Calculated properties

| Compound | Symmetry | System | Theory | Result | observed |
|---|---|---|---|---|---|
| tetragonal NbNO | I4$_{1}$md | +3% biaxial strain in the (001) plane, other dimensions held | PET-MAD-S 1.6 (machine-learned potential) | energy relative to the unstrained cell 35.15 meV/atom; mean in-plane stress, positive in tension 13.91 GPa | - |
| rutile GeO2 | P42/mnm | - | PBE+D3 | calculated smallest direct gap 1.025 eV | band gap 4.68 eV (rutile) |
| CaCl2 | Pnnm | on the lattice of CaBr2 | PBE0 | calculated smallest direct gap 7.273 eV | unstrained CaCl2 (Pnnm): band gap 10.5 eV (single crystal, XPS and quantum yield) |
| cubic Al$_{2}$CoRu | Fm$\bar{3}$m | - | PET-MAD-S 1.6 (machine-learned potential) | longitudinal speed of sound in a polycrystal 7.156 km/s; transverse speed of sound in a polycrystal 4.200 km/s; elastic Debye temperature 600.0 K | - |
| trigonal CdGe$_{2}$SnO$_{5}$ | P3m1 | on the lattice of MgGe2SnO5 | rev-vdW-DF2 | mean distance to the nearest neighbour 2.093 Å; mean distance from the Cd site to its 3 nearest neighbours 2.074 Å | - |
| monoclinic ordered Sn$_{0.375}$Si$_{0.625}$ | Pm | - | HSE | calculated smallest direct gap 0.645 eV | - |
| orthorhombic Co$_{3}$Ru$_{3}$Ta$_{2}$ | Pmmm | +2.25% shear strain between [010] and [100] | GGA-PBE | density of states within about 0.2 eV of the Fermi level 1.090 states/eV per atom; energy relative to the unstrained cell 3.643 meV/atom; shear stress 3.868 GPa | - |
| Li2Zn | P6/mmm | - | GGA-PBE | density of states within about 0.2 eV of the Fermi level 0.447 states/eV per atom | - |
| rhombohedral Zr$_{2}$Hf$_{2}$C$_{3}$N | R3m | +1% uniaxial strain along [0001] | SCAN | density of states within about 0.2 eV of the Fermi level 0.153 states/eV per atom | - |
| Ag2ClBr | P4/mmm | - | GGA-PBE | density 6.338 g/cm³; mean distance to the nearest neighbour 3.026 Å; lattice constant a 3.519 Å; lattice constant c 7.006 Å; mean distance from the Ag site to its 14 nearest neighbours 3.245 Å | - |
| rhombohedral Ru$_{2}$BiScO$_{6}$ | R3 | - | MACE-MPA-0 (machine-learned potential) | lowest optical phonon at the zone centre (negative if imaginary) 109.3 cm⁻¹ | - |
| trigonal Cr$_{4}$Mo$_{4}$CN$_{7}$ | P3m1 | +2% biaxial strain in the (0001) plane | MACE-MPA-0 (machine-learned potential) | energy relative to the unstrained cell 14.72 meV/atom; mean in-plane stress, positive in tension 12.08 GPa | - |